1. 2×1-reconstructed Si(001) with rebonded SB steps, otherwise H-terminated, reaction Si2H5* + H* → SiH2* + SiH4(g) (elimination from an adsorbed fragment; the group's SiH3 leaves with the other site's H) at two neighbouring rebonded atoms at a step's foot (Si-Si2H5 and Si-H), surface cell area 4.73 nm²: r²SCAN+rVV10 ΔZPE‡ -0.03 eV, zero-point vibrational contribution to the energy of reaction to the separated products -0.04 eV
2. α-cristobalite SiO2(101) with 2.4 -OSi(CH3)3 nm⁻² and 2.4 OH nm⁻², etch step (*O)Si(CH3)3 + HCl(g) → *OH + SiCl(CH3)3(g) (HCl breaking the last Si-O back bond), surface unit cell of 1.63 nm²: r²SCAN+rVV10 ZPE(TS) − ZPE(adsorbed state) 0.05 eV, zero-point energy correction to the transition-state energy, relative to the separated reactants 0.10 eV, zero-point correction to the adsorption energy before reaction 0.06 eV, ZPE(separated products) − ZPE(separated reactants) 0.07 eV